Calculations on monoclinic SnGe$_{13}$ (Cm, monoclinic) ((010) biaxial strain, ε = -3%) with GFN1-xTB (tight binding) yield an energy relative to the unstrained cell of 14.72 meV/atom and a mean in-plane stress, positive in tension of -2.980 GPa.
Calculations on rhombohedral Mg$_2$CdZn$_2$O$_5$ (R3m, rhombohedral) (+3% [0001] uniaxial strain, lateral dimensions fixed) with r²SCAN yield a calculated smallest direct gap of 0.973 eV.
Calculations on trigonal Y$_2$InN$_3$ (P$\bar{3}$m1, trigonal) (at the lattice parameters of Sc$_2$InN$_3$) with LDA (remark: doubtful: the gap is so narrow that the bands may be inverted) yield a hole mass (harmonic mean over directions) of 0.389 m_e.
Calculations on Ni2CuAl (P3m1) with r²SCAN yield a density of states within about 0.4 eV of the Fermi level of 0.544 states/eV per atom.
Calculations on monoclinic ZrTaWSi$_6$ (P2, monoclinic) (+1.5% uniaxial deformation along [010]) with RPBE yield a density of states within about 0.2 eV of the Fermi level of 0.310 states/eV per atom.
With vdW-DF2, we obtain for B1 lead sulphide a calculated band gap of 0.84 eV. When it is measured, the band gap is 0.4 eV (bulk).
Calculations on Al4P3As (Amm2) (+2.4% uniaxial strain along [010], other dimensions held) with GW (G₀W₀@PBE) yield a calculated smallest direct gap of 2.055 eV.
Calculations on PtIrSi (F-43m) with PBEsol yield a density of 13.80 g/cm³, a mean distance to the nearest neighbour of 2.532 Å, a lattice constant a of 5.847 Å and a mean distance from the Ir site to its 8 nearest neighbours of 2.532 Å.